{"compound": "isolated Ir adatom at the A-type step (square microfacet) of Ag(111)", "method": "RPBE", "remark": "the same calculation in r2SCAN+rVV10 missed its lab check on metal adatoms; the adatom is metastable, as it's lower once it enters or rearranges the surface", "atomic adsorption energy at the ascending step edge, relative to the free atom (negative if bound) [eV]": -3.698}